Calculated properties

Bi9 Lu6 Pb1 Te24 (R3m) by r²SCAN+rVV10 → density 7.57 g/cm³, energy above competing phases 31 meV/atom, cohesive energy 3.57 eV/atom, states at Fermi level 0.22 per eV per atom
Cu2Ga2TeSe3 (C2) by r²SCAN → density 5.66 g/cm³, energy above competing phases 14 meV/atom, cohesive energy 3.42 eV/atom
monoclinic Ca₃SiO₅ (Cm) by r²SCAN → density 3.20 g/cm³, energy above competing phases 40 meV/atom, cohesive energy 6.05 eV/atom [measured: Ca3SiO5 (hatrurite, R3m): density 3.02 g/cm³ (X-ray density)]
full-Heusler Ni₂ZrSn by r²SCAN → density 8.85 g/cm³, energy above competing phases 76 meV/atom, cohesive energy 5.06 eV/atom, states at Fermi level 0.51 per eV per atom [measured: density 8.82 g/cm³ (MnCu2Al type (Heusler), X-ray density, X-ray powder diffraction)]
Na2 O5 Si2 (I4cm) by r²SCAN → density 2.15 g/cm³, energy above competing phases 86 meV/atom, cohesive energy 5.50 eV/atom [measured: Na2 O5 Si2 (natrosilite (β), P21/c): density 2.48 g/cm³ (measured specific gravity)]
Cu2 Si1 Te4 Zn1 (I4̄) by r²SCAN → density 5.71 g/cm³, energy above competing phases 9 meV/atom, cohesive energy 3.11 eV/atom [measured: Cu2 Si1 Te4 Zn1 (tetragonal): density 5.795 g/cm³ (from X-ray cell)]
TiIrPt2 (P4/mmm) by r²SCAN → density 17.76 g/cm³, energy above competing phases 18 meV/atom, cohesive energy 6.65 eV/atom, states at Fermi level 0.58 per eV per atom
Al44 Mg1 Si14 Th1 (P4/m) by r²SCAN → density 3.19 g/cm³, energy above competing phases 178 meV/atom, cohesive energy 3.71 eV/atom, states at Fermi level 0.39 per eV per atom
Bi3SbTeSe3S4 (Cm) by vdW-DF-cx → density 6.50 g/cm³, energy above competing phases 52 meV/atom
Al1 Mo1 O4 Zn1 (R3m) by r²SCAN → density 5.85 g/cm³, energy above competing phases 35 meV/atom, cohesive energy 5.49 eV/atom
O15 Ti8 (C2/m) by r²SCAN → density 4.01 g/cm³, energy above competing phases 12 meV/atom, cohesive energy 6.77 eV/atom, states at Fermi level 0.14 per eV per atom
Be1 Cl5 Tl3 (I4/mcm) by r²SCAN+rVV10 → density 5.64 g/cm³, energy above competing phases -4 meV/atom, cohesive energy 3.35 eV/atom
Al2 La9 N8 Sr1 (P4mm) by r²SCAN → density 6.10 g/cm³, energy above competing phases 34 meV/atom, cohesive energy 5.41 eV/atom, states at Fermi level 0.22 per eV per atom
Ca2 Hf1 O4 (Pbam) by r²SCAN → density 5.85 g/cm³, energy above competing phases 3 meV/atom, cohesive energy 6.67 eV/atom
Cd3 Hg1 Se3 Te1 (R3m) by r²SCAN+rVV10 → density 6.24 g/cm³, cohesive energy 2.46 eV/atom
Fe2 O4 Ti1 (C2/m) by r²SCAN+U → density 4.76 g/cm³, energy above competing phases 11 meV/atom [measured: Fe2 O4 Ti1 (ulvöspinel, Fd-3m): density 4.78 g/cm³]